Simulation summary

HgZnS$_2$ (P6$_3$mc) | r2SCAN | volume per atom: 22.6 Å3/atom
Y$_6$ScGaN$_8$ (P2/m), +2.4% (001) biaxial strain, out-of-plane dimension fixed | PET-OMAD-S (machine-learned potential) | energy relative to the unstrained structure: 18.77 meV atom⁻¹ | average in-plane stress (σ$_{xx}$ + σ$_{yy}$)/2 (tensile > 0): 8.919 GPa
Zr2Ni12GaSn11 (P-6m2) | PBE | lattice parameter a: 5.360 Å | c: 17.08 Å
KMnSb (P4/nmm) | PET-OMat-S (machine-learned potential) | incompressibility: 24 GPa
Al4Sb3P (P-43m) | MACE-MPA-0 (machine-learned potential) | incompressibility: 58 GPa
Al$_5$P$_2$As$_2$Sb (I$\bar{4}$m2) | PBE | calculated electronic band gap: 0.97 eV
NbSbO5 (Cc), -0.8% biaxial strain in the (001) plane | PBE | volume per atom: 12.1 Å3/atom
wurtzite CdS (P63mc), -2.4% biaxial strain in the (0001) plane, other dimensions held | PET-OMat-S (machine-learned potential) | energy relative to the unstrained structure: 12.03 meV atom⁻¹ | average in-plane stress (σ$_{xx}$ + σ$_{yy}$)/2 (tensile > 0): -3.198 GPa